Calculations on CoCu5 in Cmmm with r²SCAN yield a calculated band gap of 0.0 eV. Calculations on MgLaZn2Cd in I-4m2 (on the lattice of MgLaZn2In) with r²SCAN yield a calculated band gap of 0.0 eV. With rVV10, we obtain for trigonal PtZr2S3Se3 in P3m1, No. 156 a calculated band gap of 0.2 eV. With BEEF-vdW, we obtain for tetragonal VZrCN in P4/nmm, No. 129 a calculated band gap of 0.0 eV.